First-principles data

[LAK on r2SCAN geometries] a-In–Ga–Zn–O with cation ratio In:Ga:Zn = 1:3:2, Zn atom (bonded to 4 O; 3.74 Å from the defect) at interstitial H (charge -1; as a hydroxyl; nearest metals Ga at 2.4 Å, Zn at 2.5 Å, In at 2.6 Å, Zn at 2.8 Å and Zn at 2.8 Å) (remark: such values missed their lab check; a learned potential made the glass; metals trap two of the electrons, and in HSE06 such forms are almost never as stable as charge +1): quadrupole coupling C_Q of ⁶⁷Zn = 50.8 MHz
[LAK on r2SCAN geometries] non-crystalline Ga-Zn oxide of metal composition Ga:Zn = 1:5, Zn atom (bonded to 5 O; to 4 O without the defect; 2.64 Å from the defect) at interstitial H (charge -1; as a hydroxyl; nearest metals Zn at 2.3 Å, Zn at 2.4 Å, Zn at 2.6 Å, Ga at 2.6 Å and Zn at 2.6 Å) (remark: such values missed their lab check; a learned potential made the glass; metals trap two of the electrons, and in HSE06 such forms are almost never as stable as charge +1; includes a lasting rearrangement of the glass): quadrupole coupling C_Q of ⁶⁷Zn = 17.6 MHz
[LAK on r2SCAN geometries] non-crystalline In-Zn oxide of metal composition In:Zn = 1:3, Zn atom (bonded to 4 O; 2.95 Å from the defect) at interstitial H (charge -1; as a hydroxyl; nearest metals In at 2.6 Å, Zn at 2.7 Å, In at 2.7 Å, Zn at 2.9 Å and Zn at 2.9 Å) (remark: such values missed their lab check; a learned potential made the glass; it may ionize in a larger cell; metals trap two of the electrons, and in HSE06 such forms are almost never as stable as charge +1; includes a lasting rearrangement of the glass): quadrupole coupling C_Q of ⁶⁷Zn = -21.8 MHz
[HSE06 on r2SCAN geometries] non-crystalline Ga-Zn oxide of metal composition Ga:Zn = 1:2, Zn atom (bonded to 4 O at 1.95 to 2.02 Å), quenched structure 6, no defects (remark: such values missed their lab check; a learned potential made the glass): quadrupole coupling C_Q of ⁶⁷Zn = 22.1 MHz